Simulation summary

We ran PET-OMAD-S (machine-learned potential) on Pt$_{2}$Si$_{3}$ (space group P6$_{3}$/mmc, #194) and found that its formation energy is -0.58 eV per atom.
When HfSnGeSiO$_{8}$ (space group Pm, #6) is calculated with MACE-MPA-0+D3(BJ) (machine-learned potential), the elastic Debye temperature is 614.8 K.